Simulation summary

At the r²SCAN + SOC level, Tl2HfSnTe4 (space group P2/m) shows a SOC-corrected r2SCAN band gap of 0.00 eV.

At the r²SCAN+U level, Ba<sub>2</sub>MgNpO<sub>6</sub> (space group Fm-3m) shows an E<sub>form</sub> of -3.22 eV per atom. In experiments on Ba2MgNpO6 (Fm-3m), the formation enthalpy is -3096.9 kJ/mol (298.15 K).